Simulation summary

| Compound | Space group | System | Functional | Remark | Result |
|---|---|---|---|---|---|
| C3NS4Y8 | R-3m | substitutional tellurium impurity at the sulfur site (site 2 of 2), substituted fraction x = 1/8 | HSE06 hybrid DFT | - | electronic DOS in a window of about ±0.4 eV centered on the Fermi energy 0.132 states/eV per atom |
| CuNbPt | P-6m2 | (11-20) slab, film thickness 4.3 Å | r2SCAN meta-GGA | - | workfunction 4.85 eV |
| AsCu2S4Zn | I-42m | substitutional tellurium impurity at the sulfur site, substituted fraction x = 1/16 | HSE06 hybrid DFT | doubtful: the cells may differ in a second way, such as a distortion that only some of them made, so their differences needn't come from the stated change | substitution energy E_sub 0.53 eV |
| BiCsNa2 | Fm-3m | (110) slab, film thickness 11.5 Å | DFT-LDA | doubtful: the cells may differ in a second way, such as a distortion that only some of them made, so their differences needn't come from the stated change | surface energy γ 0.22 J/m^2 |
| B2CoFeLa | I-4m2 | - | DFT (PBEsol) | - | electronic DOS in a window of about ±0.2 eV centered on the Fermi energy 0.435 states/eV per atom; G_VRH 78.13 GPa; Hill-averaged Young's modulus 198.2 GPa; elastic stiffness coefficient c11 311.1 GPa; elastic stiffness coefficient c12 81.71 GPa; elastic stiffness coefficient c13 81.47 GPa |
| Ba2CoO6U | Fm-3m | substitutional tungsten impurity at the uranium site, substituted fraction x = 1/4 | HSEsol | - | total spin magnetic moment of the cell 12 Bohr magnetons; largest atomic spin magnetic moment 2.640 Bohr magnetons |
| ZrTiSe4 | P2/m | - | HSE06+D3(BJ) | - | electronic DOS in a window of about ±0.4 eV centered on the Fermi energy 0.053 states/eV per atom |
| Al8Ir2Ti | Immm | substitutional lead impurity at the aluminum site (next to 7 Al, 3 Ir and 1 Ti), 6.25% Pb doping | rVV10 | doubtful: the average over energy may be far from the value at the Fermi level itself, and can even change the other way | electronic DOS in a window of about ±0.4 eV centered on the Fermi energy 0.260 states/eV per atom |
| AlGa2InO6 | R-3 | (11-20) slab, film thickness 7.8 Å | r2SCAN meta-GGA | - | CBM depth below vacuum 4.84 eV |
| O8Sr3Ta2 | R-3m | - | DD-RSH-CAM | - | lowest photon energy hν with α ≥ 10 μm⁻¹ 8.413 eV; reflectance (589 nm) 7.890 %; index of refraction at 589 nm 1.781; extinction coefficient at 589 nm 0.000; index of refraction at 193 nm 2.014; extinction coefficient at 193 nm 0.000 |
| IrLa3Pt | C2/m | (110) slab, film thickness 8.2 Å | r²SCAN+SOC | doubtful: it includes the strain energy of another functional's geometry | surface energy γ 1.00 J/m^2 |
| ScSn3 | P63/mmc | - | DFT (PBEsol) | - | volume 23.9 Å³ per atom |
| CdZnO2 | Cm | neutral O vacancy (site 7 of 8), 32-atom cell, from the pure elements | DFT (PBEsol) | - | defect formation enthalpy ΔH_f 2.25 eV |
| Y4Rh2Au | - | (10-11) film, about 12 Å thick (on the ordered crystal's own axes), with Lu for the outermost Y | DFT (PBEsol) | - | workfunction 3.17 eV |
| Cd8S7Se | Pmm2 | Zn substituting for Cd (site 2 of 6), 1 in 16 | r2SCAN meta-GGA | - | theoretical largest eigenvalue gap in the neighborhood of the Fermi level 1.444 eV; theoretical electronic gap between occupied and empty levels 1.444 eV |
| C4O3Zr8 | C2/m | - | GAM | - | electronic DOS in a window of about ±0.4 eV centered on the Fermi energy 0.344 states/eV per atom |